Task: estimate the PBEsol on rescaled r2SCAN geometries result for Br trapped at a vacancy of Al in CoAl (space group Pm-3m) (Br next to 8 Co and 6 Al, including the vacancy's formation, Br taken from Br2 gas, removed Al referred to the pure element) (remark: not checked against measurements; run without spin, though r2SCAN would give the crystal moments).
Answer: solution energy without ZPE correction 4.89 eV and ΔE_sol (with r2SCAN ZPE correction) 4.90 eV

Q: What does r2SCAN meta-GGA give for the recoil ejection of Cl from the surface of initially clean asymmetric-dimer Ge(100)-p(2×2) with HCl added to a coverage of 0.8 × 10¹⁴ cm⁻² (topmost Cl, bonded to 1 surface Ge atom, initial velocity along the outward normal, 1.28 nm² supercell, T = 0 K) (remark: this method missed its lab check on differences between elements' cohesive energies)?
A: The neutral Cl removal energy at frozen geometry is 3.64 eV.

Task: estimate the HISS result for Ag replacing Al (AgAl) in α-aluminum oxide (space group No. 167) (net spin moment: 1 μB for charge -1, 0 μB for charge -2) (remark: such values missed their lab check).
Answer: emission bandwidth at 0 K for electron capture by a center of charge -1 0.65 eV and photoluminescence linewidth at 0 K for recombination of a valence-band hole with the defect in charge state -2 0.60 eV

Q: What does HSE06 hybrid DFT give for the Si_N defect near the interface of Si₃N₄ with the polar faces of GaN (Si₃N₄/GaN interface 1, gallium-polar (0001) orientation of the GaN, 3.9 Å into the GaN) (remark: one site in one model; a metastable level; this method missed its lab check)?
A: The (0/-1) charge transition level above the VBM of GaN is 1.89 eV.